| Compound | Symmetry | Case | Theory | Remark | Result |
|---|---|---|---|---|---|
| isolated neutral F–F diatomic system | - | lowest-energy electronic state found | scalar-relativistic r2SCAN | - | ΔE from the lowest to the next-lowest electronic configuration found at R = 0.6 Å 0.54 eV |
| bare (0001) face of ruthenium | - | methoxo(methyl)bis(methylcyclopentadienyl)hafnium adsorbed on a full inhibitor layer of (dimethylamino)trimethylsilane (bound by SiMe3(NMe2) → SiC5H14N* + ½ H2; 1.9 per nm²), surface cell area 1.57 nm² | rev-vdW-DF2//r2SCAN+rVV10 | not checked against measurements | molecular adsorption energy, E(surface + molecule) − E(surface) − E(molecule) -0.57 eV |
| Si dangling bond (back-bonded to two Ge and one Si) near the HfO2/SiO2/Si0.75Ge0.25(001) interface with Si0.75Ge0.25 strained to Si | - | 0.6 Å into the Si0.75Ge0.25 from interface 4, the lower (001) face of Si0.75Ge0.25 against SiO2, total charge 0, reaction: Si• + H2 → Si-H + H | r2SCAN+rVV10 | one path at one site in one model; the released atom ends up bonded, not free; an end point may not be fully relaxed; the same calculation in HSE06 missed its lab check | relative energy of the initial state (zero: separated neutral dangling bond and H2 gas molecule) 0.19 eV; transition-state energy relative to the isolated neutral dangling bond and gas-phase H2 1.16 eV; reaction energy at infinite separation of reactants and products 1.29 eV |
| cubic Nb (columbium) | No. 229 | free-standing [100] NW (diameter 1.52 nm), 33 atoms/cell, 300 K, I ∥ wire axis | RPBE on rescaled r2SCAN geometries | not checked against measurements; functionals differ widely on its moments; its moments gain little, and may vanish with more k-points; the k-mesh may miscount a channel | conductance in the ballistic limit 23.9 G₀; ballistic conductance normalised to cross-sectional area 1.01 ×10¹⁵ S/m²; ballistic conductance per area normalized to the bulk value 0.532; ratio of electrical conductivity to that of the bulk for a common constant relaxation time 0.339 |
| the gas-phase addition MoO2I2 + NH3 → MoO(NH2)(OH)I2 | - | - | transition-state theory with Eckart tunneling on ωB97M-V//ωB97X-D3(BJ) | not checked against measurements; may be far slower at low pressure | log₁₀ of the second-order rate constant (cm³ molecule⁻¹ s⁻¹) in the infinite-pressure limit at 100 °C -27.6; log₁₀ of the second-order rate constant (cm³ molecule⁻¹ s⁻¹) in the infinite-pressure limit at 200 °C -24.7; log₁₀ of the second-order rate constant (cm³ molecule⁻¹ s⁻¹) in the infinite-pressure limit at 300 °C -22.8; log₁₀ of the second-order rate constant (cm³ molecule⁻¹ s⁻¹) in the infinite-pressure limit at 400 °C -21.3 |
| monolayer MoS2, with one top S in 16 missing | - | etch step NF3(g) → F (on 2 Mo) + NF2 (near the surface, with no covalent bond to it) (NF3 breaking its N-F bond), cell area 1.40 nm² | transition-state theory on RPBE//r2SCAN+rVV10 | not checked against measurements; the path was followed in a higher electronic state | log10 of the elementary-step rate per free surface site in s⁻¹ from the gas at p = 1 Torr and T = 25 °C -7.5; log10 of the elementary-step rate per free surface site in s⁻¹ from the gas at p = 1 Torr and T = 250 °C -3.1; log10 of the elementary-step rate per free surface site in s⁻¹ from the gas at p = 1 Torr and T = 600 °C -0.5 |
| 3C-carborundum | - | Mg(i) defect, each chemical potential set to the energy per atom of the pure element | rev-vdW-DF2 with HSE06 band edges | a lower state may be missing; not checked against measurements | formation energy ΔEf with the Fermi level at the center of the bandgap 4.71 eV; favored charge state for the Fermi level at the gap center 2 e |
| hexagonal boron nitride | - | C(B) defect | HSE06 | the host's gap may be too narrow; this method missed its lab check | (+1/0) level relative to the valence band maximum 3.51 eV; (+1/0) level's depth below the conduction band minimum 2.01 eV; (0/-1) level relative to the valence band maximum 5.39 eV; (0/-1) level's depth below the conduction band minimum 0.12 eV |
| cubic GaAs (gallium monoarsenide) | No. 216 | substitutional Cd on the Ga site at the (111) extrinsic stacking fault, charge state -1, relative to its bulk site on the lower-energy side of the polar fault | PBEsol on rescaled r2SCAN geometries (VASP) | not checked against measurements; uncertain by about 0.005 eV from the potential step across the fault | E_site (cubic stacking, 1.2 Å from the fault midplane toward the anion face) 0.006 eV; site energy ΔE in a hexagonal (h) stacking environment, 2.0 Å from the centre of the planar defect towards the cation-terminated face -0.013 eV; site energy at 4.5 Å from the fault center toward the anion face (hexagonal stacking) -0.017 eV |
| a-InGaZnO4 (cooling rate 270 K/ps) | - | Zn atom (bonded to 5 O; 2.94 Å from the defect) at interstitial H (charge -1; as H on metal; nearest metals Ga at 1.6 Å, Zn at 3.0 Å, In at 3.0 Å, Zn at 3.1 Å and Ga at 3.2 Å) | r2SCAN | such values missed their lab check; a learned potential made the glass; usually not the lowest form at this charge; includes a lasting rearrangement of the glass | C_Q(⁶⁷Zn) -24.6 MHz; asymmetry parameter η of the electric field gradient tensor 0.32 |
| L12 Al3Sc | Pm-3m | - | rev-vdW-DF2 | not checked against measurements | Gibbs formation energy at 200 °C, harmonic phonons -0.450 eV/atom; Gibbs formation energy at 300 °C, harmonic phonons -0.445 eV/atom; Gibbs formation energy at 400 °C, harmonic phonons -0.439 eV/atom |
| gas-phase DEA reaction SiF2Cl + e⁻ → SiFCl + F⁻ | - | - | r2SCAN-D4//ωB97X-D3(BJ) | not checked against measurements | reaction threshold energy from thermochemistry at 0 K 1.57 eV |
| gaseous TeF4 | - | name: tellurium tetrafluoride | binary-encounter-Bethe (BEB) theory on Hartree-Fock orbitals with an ωB97M-V threshold | not checked against measurements | σ_ion (total, electron impact, 15 eV) 0.125 Å²; σ_ion (total, electron impact, 20 eV) 0.664 Å²; σ_ion (total, electron impact, 30 eV) 2.81 Å²; σ_ion (total, electron impact, 50 eV) 5.29 Å²; σ_ion (total, electron impact, 70 eV) 6.39 Å²; σ_ion (total, electron impact, 100 eV) 6.92 Å² |
| isolated neutral O–Au atom pair | - | lowest electronic state found, classical scattering, repulsive part of the potential, vs. center-of-mass energy | scalar-relativistic LDA | not checked against measurements | elastic momentum-transfer cross section Qm at 100 eV 2.95 Å²; elastic momentum-transfer cross section Qm at 300 eV 1.83 Å²; elastic momentum-transfer cross section Qm at 1000 eV 0.969 Å²; elastic momentum-transfer cross section Qm at 3000 eV 0.472 Å² |
| aqueous cleavage of the Si-O bond of SiF3-OSO2OH (a cluster model of SiO2 in sulfuric acid) by OH⁻ | - | 3 additional explicit water molecules, 1 M etchant, associative mechanism | r2SCAN-D4/SMD//B3LYP-D4 | this method missed its lab check; the change with temperature is unreliable | log₁₀(k_TST/s⁻¹) per bond (80 °C, [etchant] = 1 M) 10.0 |
| tetragonal (P42/nmc) ZrO2 with Al on 12.5% of the cation sites and Mo on 6.25% of the cation sites | - | stress-free, one quasi-random Zr26Al4Mo2O64 cell | r2SCAN+rVV10 | the tetragonal cell is distorted, and is tetragonal only on average | effective coordination number of aluminum 4.5; mean bond length around Al 1.849 Å; effective coordination number of zirconium 6.4; mean bond length around Zr 2.137 Å; effective coordination number of molybdenum 4.8; mean bond length around Mo 1.869 Å |
| second transition state in the aqueous oxidation of the Ge-Sn bond of Ge(OH)3-SnH3 (a cluster model of GeSn) by HO2⁻ | - | 3 further explicit waters, etchant at 1 mol/L, multistep oxidation; at this point: Sn-O forms, Ge-Sn breaks, O-O breaks and 2 H transfers | ωB97M-V/SMD//B3LYP-D4 | - | Ge–Sn(leaving group) Wiberg bond index 0.62; net atomic charge of the germanium centre from intrinsic atomic orbitals 1.36 e; IAO atomic charge on the departing Sn atom 0.56 e |
| gas-phase dissociative ionization e⁻ + BMe(NH2) → B(NH2) + CH3⁺ + 2 e⁻ | - | - | B2GP-PLYP-D3(BJ)//ωB97X-D3(BJ) | not checked against measurements | reaction threshold energy from thermochemistry at 0 K 12.74 eV |
| vacancy-compensated Al-doped Hf0.5Zr0.5O2 (monoclinic, P21/c) with 6.25% Al on cation sites and 1.56% vacancies on O sites | - | coherent with the (111) plane of the polar phase at +3% biaxial strain, in its own most stable orientation, one SQS supercell (Hf15Zr15Al2O63) | r2SCAN+rVV10 | - | effective coordination number of aluminum 4.8; mean bond length around Al 1.905 Å; effective coordination number of hafnium 6.6; mean bond length around Hf 2.123 Å; effective coordination number of zirconium 6.6; mean bond length around Zr 2.134 Å |
| cubic diamond (carbon) | - | Cl(C) defect, q = 0, S = 3/2, approximately C_2v symmetry | DD-PBE0 on HSE06 geometries | the ground state is unsure | N↑ − N↓ summed over all C atoms 2.43 electrons; N↑ − N↓ summed over all Cl atoms 0.57 electrons |
| bare NiAl (110) substrate | - | Si atom (in C6H18N3Si; bonded to 3 N, and to Ni of the surface) of reacted SiH(NMe2)3 (split into C6H18N3Si (on Al and Ni) and H (on Ni)), surface concentration Γ = 1.08 nm⁻² | PBEsol ΔSCF on r2SCAN+rVV10 geometries | not checked against measurements; other products may be lower | core-level Si 2p3/2 binding-energy shift (relative to Si bonded to H and 3 N in gaseous SiH(NMe2)3, after adding the adsorbate-free surface's work function) -0.29 eV |
| dehydrated amorphous SiO2 with strained, exposed Si sites and 1.4 free OH/nm² | - | Si atom (in SiH3; bonded to 3 H, and to O of the surface) of reacted trisilylamine (split into H6NSi2 (on Si) and SiH3 (on O)), surface concentration Γ = 0.69 nm⁻² | PBEsol ΔSCF on r2SCAN+rVV10 geometries | its lab check passed, but had no case like this; one small patch, and a learned potential made the glass; the surface is metastable, as it has a lower form; other products may be lower | silicon 2p3/2 ionisation energy referred to the adsorbate-free surface's vacuum level after calibration against a single measured line 107.13 eV; ΔBE(Si 2p3/2) vs. the substrate peak -1.44 eV |
| bare (001) face of TiSi2 in the C54 structure (Strukturbericht notation) | - | reaction MoO2Cl2 → MoO2Cl2* (between the inhibitors) at a full inhibitor layer of pyridine (bound by pyridine → C5H4N* + H*; 3.8 per nm²), surface cell area 1.57 nm² | optB88-vdW//r2SCAN+rVV10 | not checked against measurements; a lower path may exist; the adsorbed precursor is ionized, so this holds only at about one per cell; the slab has a lower form; the top may be a constrained point on the way into the layer | barrier height measured from the adsorbed state 0.27 eV |
| β-trisilicon tetranitride | - | nearest-neighbor H(i)–O(i) pair, charge 0, spin 1/2, about C1 symmetry, nucleus: Si with 4 N at 1.72 to 1.76 Å, 2.82 Å from the atom with the most spin | HSE06 | this charge is never the stable one; the isotropic part lacks core polarization | ²⁹Si isotropic hyperfine coupling constant 7.75 MHz; anisotropic part b of the silicon-29 hyperfine interaction (where A∥ = a + 2b) -0.85 MHz |